DFT results

OsSi (Pm-3m), interstitial Os, Os-Os dumbbell on Os's site, oriented about ⟨01-1⟩ by r²SCAN + dilute-defect thermodynamics (remark: not checked against measurements; uses lower magnetic states in which it wasn't relaxed) => apparent defect formation energy at 300 °C, stoichiometric composition 8.95 eV, effective defect formation energy E<sub>f</sub>,eff from the local Arrhenius slope of concentration at 300 °C, off-stoichiometric with 0.2 at.% excess Os 8.06 eV, effective defect formation energy E<sub>f</sub>,eff from the local Arrhenius slope of concentration at 300 °C, off-stoichiometric with 0.2 at.% excess Si 9.84 eV
Ni5Al3 (Cmmm), Ni vacancy, site of multiplicity 4 and symmetry 2mm, with the a axis shorter than b by r²SCAN + dilute-defect thermodynamics (remark: this method missed its lab check on diffusion in compounds) => apparent defect formation energy at 300 °C, stoichiometric composition 1.07 eV, effective defect formation energy E<sub>f</sub>,eff from the local Arrhenius slope of concentration at 300 °C, off-stoichiometric with 0.2 at.% excess Al 0.91 eV, effective defect formation energy E<sub>f</sub>,eff from the local Arrhenius slope of concentration at 300 °C, off-stoichiometric with 0.2 at.% excess Ni 1.23 eV
Al<sub>3</sub>Hf (I4/mmm, No. 139), Hf-on-Al antisite defect, D0_22 phase, 2-fold Wyckoff position with site symmetry 4/mmm by PBEsol + dilute-defect thermodynamics (remark: not checked against measurements) => apparent defect formation energy at 300 °C, stoichiometric composition 1.07 eV, effective defect formation energy E<sub>f</sub>,eff from the local Arrhenius slope of concentration at 300 °C, off-stoichiometric with 0.2 at.% excess Al 2.99 eV, effective defect formation energy E<sub>f</sub>,eff from the local Arrhenius slope of concentration at 300 °C, off-stoichiometric with 0.2 at.% excess Hf 0.00 eV
zirconium trialuminide (I4/mmm, No. 139), vacant Al site, D023, mult. 4, site sym. -4m2 by PBEsol + dilute-defect thermodynamics (remark: the same calculation in r2SCAN missed its lab check on diffusion in compounds) => apparent defect formation energy at 300 °C, stoichiometric composition 2.09 eV, effective defect formation energy E<sub>f</sub>,eff from the local Arrhenius slope of concentration at 300 °C, off-stoichiometric with 0.2 at.% excess Al 2.57 eV, effective defect formation energy E<sub>f</sub>,eff from the local Arrhenius slope of concentration at 300 °C, off-stoichiometric with 0.2 at.% excess Zr 1.70 eV
Al<sub>2</sub>Sc (Fd-3m, No. 227), vacant Sc site by RPBE + dilute-defect thermodynamics (remark: the same calculation in r2SCAN missed its lab check on diffusion in compounds) => apparent defect formation energy at 300 °C, stoichiometric composition 1.83 eV, effective defect formation energy E<sub>f</sub>,eff from the local Arrhenius slope of concentration at 300 °C, off-stoichiometric with 0.2 at.% excess Al 0.92 eV, effective defect formation energy E<sub>f</sub>,eff from the local Arrhenius slope of concentration at 300 °C, off-stoichiometric with 0.2 at.% excess Sc 2.75 eV
AuAl (P21/m), interstitial Au, in an open site, not as a dumbbell, lowest such form found, cell with β = 92° by r²SCAN + dilute-defect thermodynamics (remark: not checked against measurements) => apparent defect formation energy at 300 °C, stoichiometric composition 1.83 eV, effective defect formation energy E<sub>f</sub>,eff from the local Arrhenius slope of concentration at 300 °C, off-stoichiometric with 0.2 at.% excess Al 2.26 eV, effective defect formation energy E<sub>f</sub>,eff from the local Arrhenius slope of concentration at 300 °C, off-stoichiometric with 0.2 at.% excess Au 1.27 eV
zirconium disilicide (Cmcm, No. 63), Si-on-Zr antisite defect by RPBE + dilute-defect thermodynamics (remark: not checked against measurements) => apparent defect formation energy at 300 °C, stoichiometric composition 1.61 eV, effective defect formation energy E<sub>f</sub>,eff from the local Arrhenius slope of concentration at 300 °C, off-stoichiometric with 0.2 at.% excess Si 0.07 eV, effective defect formation energy E<sub>f</sub>,eff from the local Arrhenius slope of concentration at 300 °C, off-stoichiometric with 0.2 at.% excess Zr 4.67 eV
NiAl (Pm-3m), Al vacancy by PBEsol + dilute-defect thermodynamics (remark: the same calculation in r2SCAN missed its lab check on diffusion in compounds) => apparent defect formation energy at 300 °C, stoichiometric composition 1.85 eV, effective defect formation energy E<sub>f</sub>,eff from the local Arrhenius slope of concentration at 300 °C, off-stoichiometric with 0.2 at.% excess Al 2.52 eV, effective defect formation energy E<sub>f</sub>,eff from the local Arrhenius slope of concentration at 300 °C, off-stoichiometric with 0.2 at.% excess Ni 1.52 eV
scandium monosilicide (Cmcm, No. 63), vacant Sc site by PBEsol + dilute-defect thermodynamics (remark: the same calculation in r2SCAN missed its lab check on diffusion in compounds) => apparent defect formation energy at 300 °C, stoichiometric composition 2.26 eV, effective defect formation energy E<sub>f</sub>,eff from the local Arrhenius slope of concentration at 300 °C, off-stoichiometric with 0.2 at.% excess Sc 4.37 eV, effective defect formation energy E<sub>f</sub>,eff from the local Arrhenius slope of concentration at 300 °C, off-stoichiometric with 0.2 at.% excess Si 0.95 eV
titanium monosilicide (Pnma, No. 62), interstitial Si, non-split, open-site interstitial, lowest E<sub>f</sub> of those found by RPBE + dilute-defect thermodynamics (remark: not checked against measurements) => apparent defect formation energy at 300 °C, stoichiometric composition 4.02 eV, effective defect formation energy E<sub>f</sub>,eff from the local Arrhenius slope of concentration at 300 °C, off-stoichiometric with 0.2 at.% excess Si 2.40 eV, effective defect formation energy E<sub>f</sub>,eff from the local Arrhenius slope of concentration at 300 °C, off-stoichiometric with 0.2 at.% excess Ti 5.61 eV
Cu<sub>2</sub>Al<sub>3</sub> (P-3m1, No. 164), Al-on-Cu antisite defect by r²SCAN + dilute-defect thermodynamics (remark: not checked against measurements) => apparent defect formation energy at 300 °C, stoichiometric composition 1.49 eV, effective defect formation energy E<sub>f</sub>,eff from the local Arrhenius slope of concentration at 300 °C, off-stoichiometric with 0.2 at.% excess Al 1.25 eV, effective defect formation energy E<sub>f</sub>,eff from the local Arrhenius slope of concentration at 300 °C, off-stoichiometric with 0.2 at.% excess Cu 1.65 eV
dinickel silicide (Pnma, No. 62), interstitial Ni, two Ni atoms sharing one Ni site, pair axis roughly ∥ ⟨001⟩ by RPBE + dilute-defect thermodynamics (remark: not checked against measurements) => apparent defect formation energy at 300 °C, stoichiometric composition 3.00 eV, effective defect formation energy E<sub>f</sub>,eff from the local Arrhenius slope of concentration at 300 °C, off-stoichiometric with 0.2 at.% excess Ni 2.73 eV, effective defect formation energy E<sub>f</sub>,eff from the local Arrhenius slope of concentration at 300 °C, off-stoichiometric with 0.2 at.% excess Si 3.79 eV
Ru<sub>2</sub>Si (Pnma, No. 62), Si-on-Ru antisite defect, Wyckoff multiplicity 4, site symmetry .m., lowest-energy configuration found by r²SCAN + dilute-defect thermodynamics (remark: not checked against measurements) => apparent defect formation energy at 300 °C, stoichiometric composition 1.06 eV, effective defect formation energy E<sub>f</sub>,eff from the local Arrhenius slope of concentration at 300 °C, off-stoichiometric with 0.2 at.% excess Ru 2.12 eV, effective defect formation energy E<sub>f</sub>,eff from the local Arrhenius slope of concentration at 300 °C, off-stoichiometric with 0.2 at.% excess Si -0.01 eV
rhodium aluminide (Pm-3m, No. 221), interstitial Al, Al–Rh dumbbell centred on a Rh lattice site, axis close to ⟨1-10⟩ by RPBE + dilute-defect thermodynamics (remark: not checked against measurements) => apparent defect formation energy at 300 °C, stoichiometric composition 7.24 eV, effective defect formation energy E<sub>f</sub>,eff from the local Arrhenius slope of concentration at 300 °C, off-stoichiometric with 0.2 at.% excess Al 6.49 eV, effective defect formation energy E<sub>f</sub>,eff from the local Arrhenius slope of concentration at 300 °C, off-stoichiometric with 0.2 at.% excess Rh 8.00 eV
Al<sub>6</sub>Re (Cmcm, No. 63), Al-on-Re antisite defect by PBEsol + dilute-defect thermodynamics (remark: not checked against measurements) => apparent defect formation energy at 300 °C, stoichiometric composition 1.26 eV, effective defect formation energy E<sub>f</sub>,eff from the local Arrhenius slope of concentration at 300 °C, off-stoichiometric with 0.2 at.% excess Al 0.00 eV, effective defect formation energy E<sub>f</sub>,eff from the local Arrhenius slope of concentration at 300 °C, off-stoichiometric with 0.2 at.% excess Re 3.07 eV
pentatungsten trisilicide (I4/mcm, No. 140), vacant Si site, multiplicity 4, site-symmetry group 422 by r²SCAN + dilute-defect thermodynamics (remark: this method missed its lab check on diffusion in compounds) => apparent defect formation energy at 300 °C, stoichiometric composition 0.74 eV, effective defect formation energy E<sub>f</sub>,eff from the local Arrhenius slope of concentration at 300 °C, off-stoichiometric with 0.2 at.% excess Si 1.58 eV, effective defect formation energy E<sub>f</sub>,eff from the local Arrhenius slope of concentration at 300 °C, off-stoichiometric with 0.2 at.% excess W 0.43 eV
Pd<sub>2</sub>Al<sub>3</sub> (P-3m1, No. 164), vacant Al site, Wyckoff site with 2 equivalent positions per conventional cell, oriented site-symmetry symbol 3m. by r²SCAN + dilute-defect thermodynamics (remark: this method missed its lab check on diffusion in compounds) => apparent defect formation energy at 300 °C, stoichiometric composition 2.38 eV, effective defect formation energy E<sub>f</sub>,eff from the local Arrhenius slope of concentration at 300 °C, off-stoichiometric with 0.2 at.% excess Al 2.61 eV, effective defect formation energy E<sub>f</sub>,eff from the local Arrhenius slope of concentration at 300 °C, off-stoichiometric with 0.2 at.% excess Pd 1.98 eV
PdAl (P213), interstitial Al, in an open site, not as a dumbbell, lowest such form found by RPBE + dilute-defect thermodynamics (remark: not checked against measurements) => apparent defect formation energy at 300 °C, stoichiometric composition 3.41 eV, effective defect formation energy E<sub>f</sub>,eff from the local Arrhenius slope of concentration at 300 °C, off-stoichiometric with 0.2 at.% excess Al 2.70 eV, effective defect formation energy E<sub>f</sub>,eff from the local Arrhenius slope of concentration at 300 °C, off-stoichiometric with 0.2 at.% excess Pd 4.13 eV
HfAl (Cmcm, No. 63), vacant Hf site by r²SCAN + dilute-defect thermodynamics (remark: this method missed its lab check on diffusion in compounds) => apparent defect formation energy at 300 °C, stoichiometric composition 3.03 eV, effective defect formation energy E<sub>f</sub>,eff from the local Arrhenius slope of concentration at 300 °C, off-stoichiometric with 0.2 at.% excess Al 2.36 eV, effective defect formation energy E<sub>f</sub>,eff from the local Arrhenius slope of concentration at 300 °C, off-stoichiometric with 0.2 at.% excess Hf 3.70 eV
calcium monosilicide (Cmcm, No. 63), Ca-on-Si antisite defect by PBEsol + dilute-defect thermodynamics (remark: not checked against measurements) => apparent defect formation energy at 300 °C, stoichiometric composition 3.47 eV, effective defect formation energy E<sub>f</sub>,eff from the local Arrhenius slope of concentration at 300 °C, off-stoichiometric with 0.2 at.% excess Ca 0.31 eV, effective defect formation energy E<sub>f</sub>,eff from the local Arrhenius slope of concentration at 300 °C, off-stoichiometric with 0.2 at.% excess Si 5.41 eV
cobalt monosilicide (P2<sub>1</sub>3, No. 198), interstitial Si, non-split, open-site interstitial, lowest E<sub>f</sub> of those found by r²SCAN + dilute-defect thermodynamics (remark: not checked against measurements) => apparent defect formation energy at 300 °C, stoichiometric composition 7.00 eV, effective defect formation energy E<sub>f</sub>,eff from the local Arrhenius slope of concentration at 300 °C, off-stoichiometric with 0.2 at.% excess Co 7.55 eV, effective defect formation energy E<sub>f</sub>,eff from the local Arrhenius slope of concentration at 300 °C, off-stoichiometric with 0.2 at.% excess Si 5.89 eV
Cu<sub>3</sub>Al (Pmmn, No. 59), Al-on-Cu antisite defect, mult. 4, site sym. m.., cell with a < b by PBEsol + dilute-defect thermodynamics (remark: not checked against measurements) => apparent defect formation energy at 300 °C, stoichiometric composition 0.38 eV, effective defect formation energy E<sub>f</sub>,eff from the local Arrhenius slope of concentration at 300 °C, off-stoichiometric with 0.2 at.% excess Al 0.00 eV, effective defect formation energy E<sub>f</sub>,eff from the local Arrhenius slope of concentration at 300 °C, off-stoichiometric with 0.2 at.% excess Cu 0.77 eV
PtAl (P2<sub>1</sub>3, No. 198), interstitial Pt, non-split, open-site interstitial, lowest E<sub>f</sub> of those found by RPBE + dilute-defect thermodynamics (remark: not checked against measurements) => apparent defect formation energy at 300 °C, stoichiometric composition 3.69 eV, effective defect formation energy E<sub>f</sub>,eff from the local Arrhenius slope of concentration at 300 °C, off-stoichiometric with 0.2 at.% excess Al 4.77 eV, effective defect formation energy E<sub>f</sub>,eff from the local Arrhenius slope of concentration at 300 °C, off-stoichiometric with 0.2 at.% excess Pt 2.99 eV
PtAl2 (Fm-3m), Pt vacancy by r²SCAN + dilute-defect thermodynamics (remark: this method missed its lab check on diffusion in compounds) => apparent defect formation energy at 300 °C, stoichiometric composition 1.80 eV, effective defect formation energy E<sub>f</sub>,eff from the local Arrhenius slope of concentration at 300 °C, off-stoichiometric with 0.2 at.% excess Al 0.80 eV, effective defect formation energy E<sub>f</sub>,eff from the local Arrhenius slope of concentration at 300 °C, off-stoichiometric with 0.2 at.% excess Pt 2.30 eV
Re2Al (I4/mmm), interstitial Al, Al-Re dumbbell on Re's site, lowest such form found by r²SCAN + dilute-defect thermodynamics (remark: not checked against measurements) => apparent defect formation energy at 300 °C, stoichiometric composition 7.69 eV, effective defect formation energy E<sub>f</sub>,eff from the local Arrhenius slope of concentration at 300 °C, off-stoichiometric with 0.2 at.% excess Al 6.77 eV, effective defect formation energy E<sub>f</sub>,eff from the local Arrhenius slope of concentration at 300 °C, off-stoichiometric with 0.2 at.% excess Re 8.62 eV
vanadium trialuminide (I4/mmm, No. 139), vacant Al site, DO22 phase, 4-fold site with -4m2 symmetry by r²SCAN + dilute-defect thermodynamics (remark: this method missed its lab check on diffusion in compounds; uses lower magnetic states in which it wasn't relaxed) => apparent defect formation energy at 300 °C, stoichiometric composition 2.20 eV, effective defect formation energy E<sub>f</sub>,eff from the local Arrhenius slope of concentration at 300 °C, off-stoichiometric with 0.2 at.% excess Al 2.65 eV, effective defect formation energy E<sub>f</sub>,eff from the local Arrhenius slope of concentration at 300 °C, off-stoichiometric with 0.2 at.% excess V 1.86 eV
palladium silicide (P-62m, No. 189), interstitial Si, two Si atoms sharing one Si site, pair axis roughly ∥ ⟨001⟩ by r²SCAN + dilute-defect thermodynamics (remark: not checked against measurements; the crystal distorts easily, so it may depend on the cell; may depend on the cell's size) => apparent defect formation energy at 300 °C, stoichiometric composition 0.62 eV, effective defect formation energy E<sub>f</sub>,eff from the local Arrhenius slope of concentration at 300 °C, off-stoichiometric with 0.2 at.% excess Pd 1.66 eV, effective defect formation energy E<sub>f</sub>,eff from the local Arrhenius slope of concentration at 300 °C, off-stoichiometric with 0.2 at.% excess Si 0.00 eV